First-principles data

At the r²SCAN level, Lu2C3N6 (space group R-3c) shows a Lu-projected mean phonon frequency of 125 1/cm, a C-projected mean phonon frequency of 870 1/cm and a N-projected mean phonon frequency of 588 1/cm.
According to r²SCAN, LaSrON (space group R3m) has a Sr-projected mean phonon frequency of 135 1/cm, a La-projected mean phonon frequency of 130 1/cm, an O-projected mean phonon frequency of 256 1/cm and a N-projected mean phonon frequency of 343 1/cm.
At the r²SCAN+rVV10 level, BaSrAuSb (barium strontium gold antimonide) (space group F-43m) shows a Ba-projected mean phonon frequency of 83 1/cm, a Sr-projected mean phonon frequency of 90 1/cm, an Au-projected mean phonon frequency of 36 1/cm and a Sb-projected mean phonon frequency of 93 1/cm.
According to r²SCAN, LaAs2P3 (space group P21/m) has a La-projected mean phonon frequency of 99 1/cm, an As-projected mean phonon frequency of 150 1/cm and a P-projected mean phonon frequency of 290 1/cm.
At the r²SCAN level, YCoC (yttrium cobalt carbide) (space group P42/mmc) shows an average phonon wavenumber of 316 1/cm, a T_D derived from the average phonon frequency of 606 K, a maximum phonon gap of 248 1/cm, a zero-point vibrational energy of 58.8 meV atom⁻¹ and a constant-volume specific heat (Cv, 298 K) of 0.375 J/(g K).
At the r²SCAN level, AgZnMn4Se8 (space group F-43m) shows an Ag-projected mean phonon frequency of 95 1/cm, a Zn-projected mean phonon frequency of 131 1/cm, a Mn-projected mean phonon frequency of 179 1/cm and a Se-projected mean phonon frequency of 132 1/cm.
At the r²SCAN level, Nd3Si2O8Cl (space group C2/c) shows a Nd-projected mean phonon frequency of 134 1/cm, a Si-projected mean phonon frequency of 601 1/cm, an O-projected mean phonon frequency of 472 1/cm and a Cl-projected mean phonon frequency of 164 1/cm.
According to r²SCAN+rVV10, Sn2TeSe3 (space group Pm) has an average phonon wavenumber of 125 1/cm, a T_D derived from the average phonon frequency of 240 K, a maximum phonon gap of 0 1/cm, a zero-point vibrational energy of 23.3 meV atom⁻¹ and a constant-volume specific heat (Cv, 298 K) of 0.240 J/(g K).
At the r²SCAN+rVV10 level, AlPSe3S (space group P1) shows an Al-projected mean phonon frequency of 311 1/cm, a P-projected mean phonon frequency of 380 1/cm, a Se-projected mean phonon frequency of 141 1/cm and a S-projected mean phonon frequency of 247 1/cm.
According to r²SCAN, RhBa4SbO8 (space group Cmmm) has a Ba-projected mean phonon frequency of 111 1/cm, a Rh-projected mean phonon frequency of 227 1/cm, a Sb-projected mean phonon frequency of 242 1/cm and an O-projected mean phonon frequency of 361 1/cm.
At the r²SCAN level, Y2SiO5 (space group Pnma) shows an Y-projected mean phonon frequency of 194 1/cm, a Si-projected mean phonon frequency of 495 1/cm and an O-projected mean phonon frequency of 466 1/cm.
According to r²SCAN, NaScS2 (sodium scandium sulfide) (space group R-3m) has a Na-projected mean phonon frequency of 164 1/cm, a Sc-projected mean phonon frequency of 209 1/cm and a S-projected mean phonon frequency of 234 1/cm.
According to r²SCAN, K2PtF6 (potassium platinum fluoride) (space group P-3m1) has a K-projected mean phonon frequency of 116 1/cm, a Pt-projected mean phonon frequency of 189 1/cm and a F-projected mean phonon frequency of 308 1/cm.
At the r²SCAN level, Zr3V3C (zirconium vanadium carbide) (space group Fd-3m) shows a Zr-projected mean phonon frequency of 159 1/cm, a V-projected mean phonon frequency of 170 1/cm and a C-projected mean phonon frequency of 488 1/cm.
At the r²SCAN+rVV10 level, Mo2SeS3 (space group P3m1) shows a Mo-projected mean phonon frequency of 243 1/cm, a Se-projected mean phonon frequency of 196 1/cm and a S-projected mean phonon frequency of 317 1/cm.
At the r²SCAN level, PdCrO4 (palladium chromium oxide) (space group Cmmm) shows an average phonon wavenumber of 416 1/cm, a T_D derived from the average phonon frequency of 798 K, a maximum phonon gap of 0 1/cm, a zero-point vibrational energy of 77.3 meV atom⁻¹ and a constant-volume specific heat (Cv, 298 K) of 0.479 J/(g K).
According to r²SCAN+U, CuCoGaF6 (copper cobalt gallium fluoride) (space group P-31c) has a Cu-projected mean phonon frequency of 99 1/cm, a Co-projected mean phonon frequency of 210 1/cm, a Ga-projected mean phonon frequency of 248 1/cm and a F-projected mean phonon frequency of 298 1/cm.
According to r²SCAN, Sc4N2S3 (space group C2/m) has a Sc-projected mean phonon frequency of 248 1/cm, a N-projected mean phonon frequency of 498 1/cm and a S-projected mean phonon frequency of 241 1/cm.
According to r²SCAN+rVV10, C8H24Cl4N2Pb (space group Cmc21) has a N-projected mean phonon frequency of 709 1/cm, a H-projected mean phonon frequency of 1691 1/cm, a Pb-projected mean phonon frequency of 66 1/cm, a C-projected mean phonon frequency of 773 1/cm and a Cl-projected mean phonon frequency of 122 1/cm.
According to r²SCAN, BiAlTeO6 (space group P-31c) has a Bi-projected mean phonon frequency of 93 1/cm, an Al-projected mean phonon frequency of 414 1/cm, a Te-projected mean phonon frequency of 262 1/cm and an O-projected mean phonon frequency of 464 1/cm.
At the r²SCAN+U level, FeTi4P6O24 (space group P-1) shows a Fe-projected mean phonon frequency of 167 1/cm, a Ti-projected mean phonon frequency of 333 1/cm, a P-projected mean phonon frequency of 644 1/cm and an O-projected mean phonon frequency of 509 1/cm.
According to r²SCAN, CaAsP2 (space group P-1) has an average phonon wavenumber of 220 1/cm, a T_D derived from the average phonon frequency of 422 K, a maximum phonon gap of 55 1/cm, a zero-point vibrational energy of 40.9 meV atom⁻¹ and a constant-volume specific heat (Cv, 298 K) of 0.505 J/(g K).
At the r²SCAN+U level, ZnNiF4 (zinc nickel fluoride) (space group Cmmm) shows a Zn-projected mean phonon frequency of 193 1/cm, a Ni-projected mean phonon frequency of 235 1/cm and a F-projected mean phonon frequency of 304 1/cm.
At the r²SCAN level, YF3 (yttrium fluoride) (space group P-3c1) shows an Y-projected mean phonon frequency of 184 1/cm and a F-projected mean phonon frequency of 303 1/cm.
According to r²SCAN, AgCuPdF6 (silver copper palladium fluoride) (space group P42nm) has an average phonon wavenumber of 223 1/cm, a T_D derived from the average phonon frequency of 428 K, a maximum phonon gap of 8 1/cm, a zero-point vibrational energy of 41.5 meV atom⁻¹ and a constant-volume specific heat (Cv, 298 K) of 0.511 J/(g K).
At the r²SCAN level, RbHo2Cu3S5 (rubidium holmium copper sulfide) (space group Cmcm) shows a Rb-projected mean phonon frequency of 83 1/cm, a Ho-projected mean phonon frequency of 108 1/cm, a Cu-projected mean phonon frequency of 101 1/cm and a S-projected mean phonon frequency of 246 1/cm.
At the r²SCAN level, Ca3AlN3 (space group P21/c) shows a Ca-projected mean phonon frequency of 216 1/cm, an Al-projected mean phonon frequency of 426 1/cm and a N-projected mean phonon frequency of 434 1/cm.
At the r²SCAN level, SrSn4(PO4)6 (space group R-3) shows a Sr-projected mean phonon frequency of 106 1/cm, a Sn-projected mean phonon frequency of 215 1/cm, a P-projected mean phonon frequency of 657 1/cm and an O-projected mean phonon frequency of 519 1/cm.
At the r²SCAN level, Be3Cd4Si3O12S (space group P-43n) shows a Cd-projected mean phonon frequency of 121 1/cm, a Be-projected mean phonon frequency of 669 1/cm, a Si-projected mean phonon frequency of 593 1/cm, an O-projected mean phonon frequency of 512 1/cm and a S-projected mean phonon frequency of 259 1/cm.
According to r²SCAN, Fe6Ge2Si (space group P-62m) has a Fe-projected mean phonon frequency of 198 1/cm, a Ge-projected mean phonon frequency of 189 1/cm and a Si-projected mean phonon frequency of 377 1/cm.
At the r²SCAN+U level, NbVF6 (space group P-1) shows a Nb-projected mean phonon frequency of 251 1/cm, a V-projected mean phonon frequency of 267 1/cm and a F-projected mean phonon frequency of 279 1/cm.
At the r²SCAN+U+rVV10 level, CsNiCl3 (space group P63/mmc) shows a Cs-projected mean phonon frequency of 57 1/cm, a Ni-projected mean phonon frequency of 171 1/cm and a Cl-projected mean phonon frequency of 172 1/cm.